Computed values

[Stillinger-Weber (force field)] Cd5S3Se2 (Cm), +3% biaxial strain in the (001) plane: E(ε) − E(0) = 15.79 meV per atom, mean biaxial stress (tension positive) = 3.177 GPa
[PBEsol] Ti3MoSi3Ge (Pmm2), +2.4% biaxial strain in the (100) plane (remark: doubtful): E(ε) − E(0) = 8.909 meV per atom
[PBE] monoclinic CuIn2Al3O8 (Cm, #8), -1.6% (001) biaxial strain: E(ε) − E(0) = 4.531 meV per atom, mean biaxial stress (tension positive) = -3.876 GPa
[SevenNet-0 (machine-learned potential)] Ta2CN (P-6m2), +1.2% uniaxial strain along [0001]: E(ε) − E(0) = 2.548 meV per atom, uniaxial stress (tension positive) = 5.929 GPa
[EAM (force field)] β-nickel monoaluminide, +0.75% (001) biaxial strain: E(ε) − E(0) = 0.489 meV per atom, mean biaxial stress (tension positive) = 0.936 GPa
[bond-order (force field)] zincblende gallium arsenide, -1% (001) biaxial strain: E(ε) − E(0) = 1.768 meV per atom, mean biaxial stress (tension positive) = -1.256 GPa
[PBEsol] monoclinic Hf2TiC3 (P2/m, #10), -2.4% (001) biaxial strain (remark: doubtful): E(ε) − E(0) = 23.65 meV per atom
[r2SCAN] HfZr3Au6In6 (I-42m), -2.4% biaxial strain in the (001) plane, other dimensions held (remark: doubtful): E(ε) − E(0) = 20.65 meV per atom
[SevenNet-l3i5 (machine-learned potential)] InAlP2 (R3m), +2.4% uniaxial strain along [11-20], other dimensions held: E(ε) − E(0) = 4.753 meV per atom, uniaxial stress (tension positive) = 2.698 GPa
[GFN1-xTB (tight binding)] orthorhombic Mo3WS8 (Imm2, #44), -1% (010) biaxial strain (remark: doubtful: it relaxed to a cell whose proportions differ from the given one's by over 8%): E(ε) − E(0) = 2.204 meV per atom, mean biaxial stress (tension positive) = -2.063 GPa
[rigid-ion Morse (force field)] cubic BaSrZr2O6 (Fm-3m, #225), [110]–[001] shear strain: +3.38%: E(ε) − E(0) = 4.038 meV per atom, shear stress component = 2.626 GPa
[r2SCAN] Ba3Si6N2O12 (P-3), +2% uniaxial strain along [1-100], other dimensions held: E(ε) − E(0) = 2.604 meV per atom, uniaxial stress (tension positive) = 3.352 GPa
[PBEsol] trigonal Na2AgI3 (P-3m1, #164), +0.8% (0001) biaxial strain: E(ε) − E(0) = 0.370 meV per atom, mean biaxial stress (tension positive) = 0.280 GPa
[PBEsol] monoclinic InGaO3, +1.6% (001) biaxial strain, out-of-plane dimension fixed: E(ε) − E(0) = 5.952 meV per atom, mean biaxial stress (tension positive) = 5.060 GPa
[PBEsol] monoclinic Zn6WTeN8 (Pm, #6), +2.4% uniaxial strain parallel to [001]: E(ε) − E(0) = 3.912 meV per atom, uniaxial stress (tension positive) = 4.379 GPa
[PET-OMat-S (machine-learned potential)] monoclinic RuCo4Ni2 (Cm, #8), -1.6% (010) biaxial strain: E(ε) − E(0) = 6.598 meV per atom, mean biaxial stress (tension positive) = -5.828 GPa